{"compound": "sphalerite-type CdTe", "system": "Te vacancy neighboring an In atom occupying a Cd lattice site, charge -1, atom: Cd with 1 Cd at 2.78 Å and 3 Te at 2.95 to 3.24 Å, 2.1 Å from the defect", "method": "DFT-r2SCAN", "remark": "the vacancy's electrons may be shared out unevenly", "net Bader charge on Cd in the ground state [e]": 0.37, "defect-induced change in the Bader charge on cadmium [e]": -0.23}